## Cs2Sr4BiSbO10 (C2/m)
MACE-MPA-0 (machine-learned potential) results
VRH shear modulus G: 43.36 GPa
aggregate Young's modulus Y (VRH): 109.9 GPa
frequency of the highest optical mode at Γ in the computed cell: 641.5 1/cm
enthalpy of mixing ΔH<sub>mix</sub> from the Immm end members CsSr<sub>2</sub>BiO<sub>5</sub> and CsSr<sub>2</sub>SbO<sub>5</sub>: -1.738 meV/atom
isotropic Poisson ratio (VRH): 0.267
longitudinal wave speed c<sub>L</sub> in a polycrystal: 4.861 km/s

## Mn4Ni5PdCu2 (I4mm)
MACE-MPA-0 (machine-learned potential) results
VRH shear modulus G: 53.68 GPa
aggregate Young's modulus Y (VRH): 144.1 GPa
frequency of the highest optical mode at Γ in the computed cell: 256.3 1/cm
enthalpy of mixing ΔH<sub>mix</sub> from the P4/mmm end members Mn<sub>2</sub>Pd<sub>3</sub>Cu and Mn<sub>2</sub>Ni<sub>3</sub>Cu: 22.98 meV/atom
isotropic Poisson ratio (VRH): 0.343
longitudinal wave speed c<sub>L</sub> in a polycrystal: 5.235 km/s

## palladium silver fluoride (PdAgF<sub>4</sub>) (#14)
SevenNet-l3i5 (machine-learned potential) results
VRH shear modulus G: 12.31 GPa
aggregate Young's modulus Y (VRH): 33.23 GPa
isotropic Poisson ratio (VRH): 0.349
longitudinal wave speed c<sub>L</sub> in a polycrystal: 3.100 km/s
S-wave velocity of the polycrystalline material: 1.491 km/s
θ<sub>D</sub>^el: 204.7 K

## Sr<sub>3</sub>Sc<sub>2</sub>O<sub>5</sub>Te (#123)
MACE-MPA-0 (machine-learned potential) results
VRH shear modulus G: 45.09 GPa
aggregate Young's modulus Y (VRH): 114.6 GPa
elastic stiffness coefficient c<sub>11</sub>: 157.6 GPa
elastic stiffness coefficient c<sub>12</sub>: 88.70 GPa
elastic stiffness coefficient c<sub>13</sub>: 42.64 GPa
elastic stiffness coefficient c<sub>33</sub>: 113.7 GPa

## Co<sub>3</sub>NiCu<sub>6</sub> intermetallic (#5)
EAM (force field) results
VRH shear modulus G: 59.90 GPa
aggregate Young's modulus Y (VRH): 155.9 GPa
frequency of the highest optical mode at Γ in the computed cell: 297.5 1/cm
enthalpy of mixing ΔH<sub>mix</sub> from the Immm end members Co<sub>2</sub>Cu<sub>3</sub> and Ni<sub>2</sub>Cu<sub>3</sub>: 0.172 meV/atom
isotropic Poisson ratio (VRH): 0.302
longitudinal wave speed c<sub>L</sub> in a polycrystal: 4.872 km/s

## HgZn<sub>2</sub>SSe<sub>2</sub> (#44)
PET-OMat-S (machine-learned potential) results
VRH shear modulus G: 23.21 GPa
aggregate Young's modulus Y (VRH): 60.91 GPa
isotropic Poisson ratio (VRH): 0.312
longitudinal wave speed c<sub>L</sub> in a polycrystal: 3.809 km/s
S-wave velocity of the polycrystalline material: 1.990 km/s
θ<sub>D</sub>^el: 227.9 K

## aluminum tin sulfide (AlSnS<sub>2</sub>) (#166)
MACE-MPA-0 (machine-learned potential) results
VRH shear modulus G: 20.79 GPa
aggregate Young's modulus Y (VRH): 55.70 GPa
elastic stiffness coefficient c<sub>11</sub>: 112.9 GPa
elastic stiffness coefficient c<sub>12</sub>: 49.21 GPa
elastic stiffness coefficient c<sub>13</sub>: -3.01 GPa
elastic stiffness coefficient c<sub>33</sub>: 212.6 GPa

## plutonium sulfide (PuS) (#225)
MACE-MPA-0 (machine-learned potential) results
VRH shear modulus G: 52.01 GPa
aggregate Young's modulus Y (VRH): 128.3 GPa
elastic stiffness coefficient c<sub>11</sub>: 206.7 GPa
elastic stiffness coefficient c<sub>12</sub>: 17.23 GPa
elastic stiffness coefficient c<sub>44</sub>: 33.99 GPa
isotropic Poisson ratio (VRH): 0.234

## Mg<sub>4</sub>AlSn intermetallic (#123)
PET-MAD-S 1.6 (machine-learned potential) results
VRH shear modulus G: 26.17 GPa
aggregate Young's modulus Y (VRH): 65.11 GPa
elastic stiffness coefficient c<sub>11</sub>: 77.02 GPa
elastic stiffness coefficient c<sub>12</sub>: 20.85 GPa
elastic stiffness coefficient c<sub>13</sub>: 28.57 GPa
elastic stiffness coefficient c<sub>33</sub>: 71.22 GPa

## Ti<sub>2</sub>AgCu<sub>3</sub> intermetallic (#156)
MACE-MPA-0 (machine-learned potential) results
VRH shear modulus G: 19.45 GPa
aggregate Young's modulus Y (VRH): 55.11 GPa
elastic stiffness coefficient c<sub>11</sub>: 130.2 GPa
elastic stiffness coefficient c<sub>12</sub>: 115.4 GPa
elastic stiffness coefficient c<sub>13</sub>: 78.68 GPa
elastic stiffness coefficient c<sub>33</sub>: 190.5 GPa

## lanthanum chromium fluoride (LaCrF<sub>6</sub>) (#225)
PET-OMat-S (machine-learned potential) results
VRH shear modulus G: 28.87 GPa
aggregate Young's modulus Y (VRH): 76.86 GPa
elastic stiffness coefficient c<sub>11</sub>: 192.9 GPa
elastic stiffness coefficient c<sub>12</sub>: 17.17 GPa
elastic stiffness coefficient c<sub>44</sub>: 10.54 GPa
isotropic Poisson ratio (VRH): 0.331

## In<sub>3</sub>PSb<sub>2</sub> (#8)
MACE-MPA-0 (machine-learned potential) results
VRH shear modulus G: 17.88 GPa
aggregate Young's modulus Y (VRH): 47.35 GPa
isotropic Poisson ratio (VRH): 0.324
empirical Vickers hardness estimate: 2.700 GPa
longitudinal wave speed c<sub>L</sub> in a polycrystal: 3.620 km/s
S-wave velocity of the polycrystalline material: 1.846 km/s

## magnesium platinum silicide (Mg<sub>2</sub>Pt<sub>3</sub>Si) (#166)
PET-OMAD-S (machine-learned potential) results
VRH shear modulus G: 70.09 GPa
aggregate Young's modulus Y (VRH): 183.1 GPa
elastic stiffness coefficient c<sub>11</sub>: 275.0 GPa
elastic stiffness coefficient c<sub>12</sub>: 108.3 GPa
elastic stiffness coefficient c<sub>13</sub>: 87.41 GPa
elastic stiffness coefficient c<sub>33</sub>: 302.0 GPa

## Mn<sub>6</sub>SiGeC<sub>2</sub> (#121)
MACE-MPA-0 (machine-learned potential) results
VRH shear modulus G: 68.55 GPa
aggregate Young's modulus Y (VRH): 180.0 GPa
frequency of the highest optical mode at Γ in the computed cell: 566.9 1/cm
enthalpy of mixing ΔH<sub>mix</sub> from the I4/mcm end members Mn<sub>3</sub>GeC and Mn<sub>3</sub>SiC: 0.787 meV/atom
isotropic Poisson ratio (VRH): 0.313
longitudinal wave speed c<sub>L</sub> in a polycrystal: 5.992 km/s

## SrMg<sub>2</sub>Rh<sub>2</sub> intermetallic (#139)
SevenNet-0 (machine-learned potential) results
VRH shear modulus G: 18.92 GPa
aggregate Young's modulus Y (VRH): 52.71 GPa
elastic stiffness coefficient c<sub>11</sub>: 113.2 GPa
elastic stiffness coefficient c<sub>12</sub>: 54.40 GPa
elastic stiffness coefficient c<sub>13</sub>: 75.59 GPa
elastic stiffness coefficient c<sub>33</sub>: 99.16 GPa

## chalcopyrite ZnGeP<sub>2</sub>
optB88-vdW results
VRH shear modulus G: 42.41 GPa
aggregate Young's modulus Y (VRH): 106.3 GPa
elastic stiffness coefficient c<sub>11</sub>: 116.3 GPa
elastic stiffness coefficient c<sub>12</sub>: 49.29 GPa
elastic stiffness coefficient c<sub>13</sub>: 50.16 GPa
elastic stiffness coefficient c<sub>33</sub>: 114.9 GPa